Computed values

We ran MACE-MPA-0 (machine-learned potential) on Ba₂PbO₂S₂ (P2₁/m, monoclinic) and found that its VRH shear modulus G is 13.00 GPa, its polycrystalline Young's modulus (Hill) is 34.11 GPa, its Poisson's ratio (Voigt–Reuss–Hill average) is 0.312, its longitudinal wave speed cL in a polycrystal is 2.941 km/s, its vt (polycrystal) is 1.537 km/s and its Debye temperature derived from elastic moduli is 175.2 K.
When CoMnF₆ (R-3, rhombohedral) is calculated with CHGNet 0.3.0 (machine-learned potential), the VRH shear modulus G is 22.56 GPa, the polycrystalline Young's modulus (Hill) is 55.04 GPa, the elastic constant C11 is 56.62 GPa, the elastic constant C12 is 4.62 GPa, the elastic constant C13 is 30.77 GPa and the elastic constant C33 is 68.57 GPa.
We ran PET-OMat-S (machine-learned potential) on Cu2Co2PtAl5 (C2/m) and found that its VRH shear modulus G is 64.03 GPa, its polycrystalline Young's modulus (Hill) is 167.9 GPa, its Poisson's ratio (Voigt–Reuss–Hill average) is 0.311, its longitudinal wave speed cL in a polycrystal is 5.615 km/s, its vt (polycrystal) is 2.941 km/s and its Debye temperature derived from elastic moduli is 417.6 K.
When ZrTi3Pd4In2Sb2 (C2) is calculated with PET-OMat-S (machine-learned potential), the VRH shear modulus G is 49.41 GPa, the polycrystalline Young's modulus (Hill) is 129.7 GPa, the Poisson's ratio (Voigt–Reuss–Hill average) is 0.313, the longitudinal wave speed cL in a polycrystal is 4.858 km/s, the vt (polycrystal) is 2.536 km/s and the Debye temperature derived from elastic moduli is 309.1 K.
When BaAl2TiO6 (R3) (R3 order with 67% unlike pairs) is calculated with rigid-ion Morse (force field), the VRH shear modulus G is 42.08 GPa, the polycrystalline Young's modulus (Hill) is 110.2 GPa, the maximum zone-centre phonon frequency ω_max of the modelled cell is 814.1 cm⁻¹, the ΔE relative to the R-3 ordered structure (67% unlike pairs) is 9.434 meV/atom, the Poisson's ratio (Voigt–Reuss–Hill average) is 0.309 and the longitudinal wave speed cL in a polycrystal is 6.137 km/s.
When Co₃IrNi₄ (P4/mmm, tetragonal) is calculated with MACE-MPA-0 (machine-learned potential), the VRH shear modulus G is 116.3 GPa, the polycrystalline Young's modulus (Hill) is 300.0 GPa, the elastic constant C11 is 413.9 GPa, the elastic constant C12 is 136.4 GPa, the elastic constant C13 is 179.0 GPa and the elastic constant C33 is 324.9 GPa.
We ran DFT-PBEsol on KUF₆ (R-3, rhombohedral) and found that its VRH shear modulus G is 7.11 GPa, its polycrystalline Young's modulus (Hill) is 18.18 GPa, its elastic constant C11 is 32.25 GPa, its elastic constant C12 is 13.68 GPa, its elastic constant C13 is 3.44 GPa and its elastic constant C33 is 22.70 GPa.
When NaTlGeF6 (F-43m) is calculated with DFT-PBEsol, the VRH shear modulus G is 15.19 GPa, the polycrystalline Young's modulus (Hill) is 39.98 GPa, the elastic constant C11 is 61.31 GPa, the elastic constant C12 is 23.67 GPa and the elastic constant C44 is 13.16 GPa.
We ran DFT-r2SCAN on HgCd₃S₃Te (P3m1, trigonal) and found that its VRH shear modulus G is 14.95 GPa, its polycrystalline Young's modulus (Hill) is 41.00 GPa, its elastic constant C11 is 74.66 GPa, its elastic constant C12 is 45.39 GPa, its elastic constant C13 is 38.20 GPa and its elastic constant C33 is 84.96 GPa.
When Ba₂CaSe₃ (P-3m1, trigonal) (on the lattice of Ba2CaS3) is calculated with SevenNet-0+D3(BJ) (machine-learned potential), the VRH shear modulus G is 25.94 GPa, the polycrystalline Young's modulus (Hill) is 69.33 GPa, the elastic constant C11 is 102.8 GPa, the elastic constant C12 is 45.82 GPa, the elastic constant C13 is 61.89 GPa and the elastic constant C33 is 90.31 GPa.
We ran PET-MAD-S 1.6 (machine-learned potential) on Mg₃CdZn₂Se₆ (Cm, monoclinic) and found that its VRH shear modulus G is 20.20 GPa, its polycrystalline Young's modulus (Hill) is 53.61 GPa, its Poisson's ratio (Voigt–Reuss–Hill average) is 0.327, its longitudinal wave speed cL in a polycrystal is 4.282 km/s, its vt (polycrystal) is 2.171 km/s and its Debye temperature derived from elastic moduli is 246.1 K.
When IrPb (P6₃/mmc, hexagonal) is calculated with PET-MAD-S 1.6 (machine-learned potential), the VRH shear modulus G is 43.95 GPa, the polycrystalline Young's modulus (Hill) is 118.3 GPa, the elastic constant C11 is 158.4 GPa, the elastic constant C12 is 117.9 GPa, the elastic constant C13 is 89.89 GPa and the elastic constant C33 is 253.0 GPa.
We ran PET-OMat-S (machine-learned potential) on Sc3IrGaAl2SnGe (Ima2) and found that its VRH shear modulus G is 52.27 GPa, its polycrystalline Young's modulus (Hill) is 131.8 GPa, its Poisson's ratio (Voigt–Reuss–Hill average) is 0.261, its longitudinal wave speed cL in a polycrystal is 5.066 km/s, its vt (polycrystal) is 2.880 km/s and its Debye temperature derived from elastic moduli is 358.5 K.
When Cd₅S₄Te (I-4, tetragonal) is calculated with SevenNet-0 (machine-learned potential), the VRH shear modulus G is 12.26 GPa, the polycrystalline Young's modulus (Hill) is 33.72 GPa, the elastic constant C11 is 58.91 GPa, the elastic constant C12 is 37.07 GPa, the elastic constant C13 is 40.40 GPa and the elastic constant C33 is 53.33 GPa.
When Rb₂SiSb₂ (Ibam, orthorhombic) is calculated with SevenNet-0+D3(BJ) (machine-learned potential), the VRH shear modulus G is 6.35 GPa, the polycrystalline Young's modulus (Hill) is 16.27 GPa, the Poisson's ratio (Voigt–Reuss–Hill average) is 0.281, the longitudinal wave speed cL in a polycrystal is 2.323 km/s, the vt (polycrystal) is 1.282 km/s and the Debye temperature derived from elastic moduli is 126.5 K.
We ran SevenNet-l3i5 (machine-learned potential) on FeRu₄In₅ (P4/mmm, tetragonal) and found that its VRH shear modulus G is 31.20 GPa, its polycrystalline Young's modulus (Hill) is 87.70 GPa, its elastic constant C11 is 181.6 GPa, its elastic constant C12 is 134.1 GPa, its elastic constant C13 is 141.9 GPa and its elastic constant C33 is 191.4 GPa.
When PdCdIn4 (P4/mmm) is calculated with PET-OMat-S (machine-learned potential), the VRH shear modulus G is 15.17 GPa, the polycrystalline Young's modulus (Hill) is 38.22 GPa, the elastic constant C11 is 59.53 GPa, the elastic constant C12 is 23.04 GPa, the elastic constant C13 is 19.37 GPa and the elastic constant C33 is 24.37 GPa.
When CuIn₃Sb₂S₂ (P-4m2, tetragonal) is calculated with PET-OMAD-S (machine-learned potential), the VRH shear modulus G is 19.39 GPa, the polycrystalline Young's modulus (Hill) is 51.82 GPa, the elastic constant C11 is 91.08 GPa, the elastic constant C12 is 32.93 GPa, the elastic constant C13 is 43.43 GPa and the elastic constant C33 is 59.53 GPa.
When CaBi2HfO6 (R3) is calculated with DFT-r2SCAN, the VRH shear modulus G is 24.16 GPa, the polycrystalline Young's modulus (Hill) is 66.03 GPa, the elastic constant C11 is 151.0 GPa, the elastic constant C12 is 108.2 GPa and the elastic constant C13 is 41.11 GPa.
We ran r²SCAN+D3(BJ) on P (phosphorus) (Pm-3m, cubic) (remark: doubtful) and found that its VRH shear modulus G is 58.95 GPa, its polycrystalline Young's modulus (Hill) is 153.4 GPa and its Poisson's ratio (Voigt–Reuss–Hill average) is 0.301. Experiment gives P (plastic crystal phase) a shear modulus of 1.8 GPa. Experiment gives P (white, I-43m) a Young's modulus of 4.61 GPa and a Poisson's ratio of 0.335.
We ran MACE-MPA-0 (machine-learned potential) on AgSn₂Se₃ (C2/m, monoclinic) (C2/m order) and found that its VRH shear modulus G is 18.34 GPa, its polycrystalline Young's modulus (Hill) is 49.25 GPa, its maximum zone-centre phonon frequency ω_max of the modelled cell is 142.5 cm⁻¹, its ΔE relative to the Immm configuration is -2.571 meV/atom, its Poisson's ratio (Voigt–Reuss–Hill average) is 0.343 and its longitudinal wave speed cL in a polycrystal is 3.443 km/s.
We ran DFT-r2SCAN on CaInBr₃ (R3m, rhombohedral) and found that its VRH shear modulus G is 8.79 GPa, its polycrystalline Young's modulus (Hill) is 22.73 GPa, its elastic constant C11 is 31.10 GPa, its elastic constant C12 is 12.46 GPa and its elastic constant C13 is 13.55 GPa.
We ran MACE-MPA-0 (machine-learned potential) on Sc2TiSbO6 (R3) and found that its VRH shear modulus G is 45.58 GPa, its polycrystalline Young's modulus (Hill) is 123.5 GPa, its elastic constant C11 is 221.2 GPa, its elastic constant C12 is 139.3 GPa, its elastic constant C13 is 99.87 GPa and its elastic constant C33 is 178.7 GPa.
When FeIn3 (P42/mnm) (on the lattice of RuIn3) is calculated with SevenNet-0 (machine-learned potential), the VRH shear modulus G is 8.39 GPa, the polycrystalline Young's modulus (Hill) is 23.02 GPa, the elastic constant C11 is 40.74 GPa, the elastic constant C12 is 22.34 GPa, the elastic constant C13 is 27.08 GPa and the elastic constant C33 is 33.68 GPa.